r2SCANh run on tetragonal BeGe2MgP4 (#82) finished: calculated energy band gap = 2.00 eV
rVV10 run on monoclinic SeTeZr (#12) finished: ΔHf = -1.08 eV per atom
hybrid DFT (HSE06) run on orthorhombic ordered Si0.5Ge0.125Sn0.375 (#25), at a pressure of 0.5 GPa (remark: without LO-TO splitting) finished: top zone-centre optical mode = 446 cm-1
HISS run on monoclinic AsMg2P3Sn2 (#5), (001) in-plane biaxial strain of +1.5% finished: calculated lowest direct bandgap = 2.263 eV, ΔE vs. the undeformed cell = 3.802 meV/atom, mean in-plane stress σ∥ (positive = tensile) = 1.597 GPa